First-principles data

With ωB97M-V/SMD//B3LYP-D4 with no outer waters, we obtain for CO3²⁻ in aqueous solution (singlet; ligand, in any protonation state: carbonate) a HOMO energy level (E_HOMO) of -8.103 eV, an E_LUMO (possibly a diffuse state) of 1.216 eV, a continuum solvation energy of -1076.3 kJ/mol and a dipole moment (origin at the center of mass) of 0.00 D.
With DFT (r2SCAN), we obtain for a Ga atom (bonded to 4 O; 2.91 Å from the defect) at an O vacancy (charge 0; the missing O was bonded to 1 In, 1 Ga and 1 Zn; nearest metals Zn at 1.5 Å, Ga at 1.7 Å, In at 2.1 Å, Ga at 2.9 Å and Zn at 3.5 Å) in amorphous mixed oxide of indium, gallium and zinc in the atomic proportions 2:1:1 (remark: such values missed their lab check; a learned potential made the glass) a ⁷¹Ga quadrupole coupling C_Q (eQV_zz/h) of 23.9 MHz and an asymmetry parameter of the nuclear quadrupole interaction of 0.68.
Calculations on Hf(NEtMe)4 adsorbed on amorphous Al2O3 with 7.2 OH per nm² (coverage 0.45 per nm², reacted: HfC12H33N4 (with H from the surface, on O)) with HSE06-D3//r2SCAN+rVV10 (remark: not checked against measurements; one small patch, and a learned potential made the glass; the surface is metastable, as it has a lower form; other products may be lower) yield an energy change on reactive adsorption of the gas-phase molecule (negative if exothermic) of -2.58 eV.
With r2SCAN on r2SCAN+rVV10 geometries, we obtain for a C atom (in C12H10Mo; bonded to H, 2 C and Mo; one of 7 alike) of reacted Mo(C6H6)2 (split into C12H10Mo (on Ru) and 2 × H (on Ru)) on uncovered (0001) face of ruthenium (surface coverage 0.99 nm⁻²) (remark: other products may be lower) a Bader effective charge of carbon in the ground state of -0.18 e, a Bader charge of C with the core hole (hole charge included) of -1.26 e, a Bader electrons gained by the adsorbate upon core-hole creation (overestimates the charge transfer) of 0.89 and a max–min spread in initial-state C 1s chemical shifts among like atoms of 0.43 eV.
With hybrid DFT (HSE06), we obtain for Pca2₁ HfO2 with 12.5% Dy on cation sites, compensated by vacancies on 3.12% of O sites (cell and ions relaxed to zero stress, single Hf28Dy4O62 SQS cell, single-domain state, 1 along the long axis, 3 along P measured from the fluorite phase) (remark: not checked against measurements) an elastic stiffness C44 of 80 GPa, an elastic stiffness C55 of 59 GPa and an elastic stiffness C66 of 103 GPa.
With transition-state theory with Eckart tunneling on ωB97M-V//ωB97X-D3(BJ) (ωB97X-V for some structures), we obtain for WOCl4 + SiH2Cl2 → WO(SiHCl2)Cl3 + HCl (silylation, gas phase) (remark: not checked against measurements) a common logarithm of the limiting high-pressure reaction probability per collision at 100 °C of -25.4, a common logarithm of the limiting high-pressure reaction probability per collision at 200 °C of -21.1, a common logarithm of the limiting high-pressure reaction probability per collision at 300 °C of -18.3 and a common logarithm of the limiting high-pressure reaction probability per collision at 400 °C of -16.3.
With RPBE, we obtain for Ni vacancy in NiSi in Pnma (remark: the same calculation in r2SCAN missed its lab check on diffusion in compounds; a lower path may exist) a migration barrier along the a axis of 2.25 eV, a sum of defect formation energy and migration barrier along a, stoichiometric crystal at 300 °C of 3.47 eV, a migration energy along the b axis of 1.82 eV, a b-axis diffusion activation energy, E_f + Em, stoichiometric crystal at 300 °C of 3.05 eV, an activation energy for migration along [001] of 2.25 eV and an Ea of diffusion along [001], formation energy included, stoichiometric material at 300 °C of 3.47 eV.
With r2SCAN+rVV10, we obtain for the reaction [C4H10O3P]* + MoO2Cl2 → Cl* + [C4H10O3P]MoO2Cl* at a full inhibitor layer of butylphosphonic acid (bound by BuPO3H2 → PC4H10O3* + ½ H2; 5.4 per nm²), less one molecule per cell, on clean (111) facet of Cu (1.48 nm² surface unit cell) (remark: not checked against measurements; the reference layer relaxed to a lower form; the top may be a constrained point on the way into the layer) a transition-state energy relative to the separated reactants of -0.14 eV.
Calculations on the reaction O-H* + O-HfCl3* → (O)2HfCl2* + HCl (later ligand exchange; following O-H* + HfCl4 → O-HfCl3* + HCl; the grafted Hf is bonded to two O and one OH of the surface) on monoclinic HfO2(-111) with hydroxyl coverages of 2.3 OH/nm² (terminal) and 2.3 OH/nm² (bridging) (surface cell area 1.31 nm²) with RPBE//r2SCAN+rVV10 (remark: r2SCAN+rVV10 missed its lab check on barriers) yield an activation energy of 1.27 eV, a reverse barrier from the adsorbed products of 0.01 eV and a max(Ej − Ei) over all states i and later states j of the reaction path, including the desorbed state of 1.27 eV.
With BEEF-vdW on rescaled rev-vdW-DF2 geometries, we obtain for Cu in place of one Rh atom 0.2 Å below the Al/Rh-terminated RhAl(110) surface (remark: the same calculation in rev-vdW-DF2 missed its lab check on pure metals) a formation energy of substitutional Cu on the Rh site (referenced to the elemental solids) of 1.18 eV and a segregation energy relative to the equivalent site 4.3 Å below the surface (negative if this site is favored) of -0.84 eV.
With hybrid DFT (HSE06), we obtain for monoclinic La4B4Cl5 in C2/m (r²SCAN geometry, b < c < a setting) an average carrier speed at the Fermi level of 8.77 ×10⁵ m/s.
With a collision-limit estimate on CCSD(T)//PBE0-D3(BJ), we obtain for the gas-phase reaction [Nb(OH)5]2 → 2 Nb(OH)5 (remark: not checked against measurements) a log10(k∞,max/s⁻¹) at 200 °C of 4.9, a log10(k∞,max/s⁻¹) at 300 °C of 7.8 and a log10(k∞,max/s⁻¹) at 400 °C of 9.8.
With DD-PBE0 on r2SCAN geometries, we obtain for an excess Co atom in non-crystalline Al2O3 (net charge +2, mean of the cells) (remark: not checked against measurements; a learned potential made the glass) an Em for migration 10 Å away from the lowest-energy site of 2.93 eV.
Calculations on a Zn atom (bonded to 4 O; to 5 O without the defect; 2.21 Å from the defect) at interstitial H (charge -1; as a hydroxyl; nearest metals Zn at 2.2 Å, Zn at 2.3 Å, In at 2.5 Å, In at 2.6 Å and In at 2.7 Å) in a-InGaZnO4 obtained at a quenching rate of 270 K ps⁻¹ with DFT (r2SCAN) (remark: not checked against measurements; a learned potential made the glass; metals trap two of the electrons, and in HSE06 such forms are almost never as stable as charge +1; includes a lasting rearrangement of the glass; without the cell's charged background, about 0.2 eV higher per unit of positive charge; with the core hole its sign may differ) yield an initial-state Zn 1s core-level shift (CLS) from the mean Zn binding energy in the defect-free film of 0.14 eV and a defect-induced initial-state shift in the Zn 1s binding energy of the same atom of 0.20 eV.
With HSE06-D3(BJ)//r2SCAN+rVV10, we obtain for the etch step (*Si)SiHCl2 → *SiCl + SiHCl(g) (SiHCl leaving) on Si(111), with one H on each top Si atom (1.15 nm² cell) (remark: its k-points omit Γ, so the gap may be too wide) a calculated energy gap Eg of the thin slab with its surface states prior to the reaction of 1.85 eV, an E_HOMO (slab, before reaction, vs. vacuum) of -5.60 eV, an energy of the lowest unoccupied state of the initial slab, referenced to vacuum of -3.74 eV, a calculated thin-slab E_gap incl. surface states after reaction and desorption of any volatile product of 1.85 eV, an E_HOMO of the reacted slab (E_vac = 0, any gas product removed) of -5.50 eV and a lowest unoccupied energy level of the slab relative to vacuum after the reaction step and removal of any gaseous product of -3.65 eV.
With B2GP-PLYP-D3(BJ)//ωB97X-D3(BJ), we obtain for gaseous GeHF2Cl (name: chlorodifluorogermane) a vertical IE of 12.67 eV.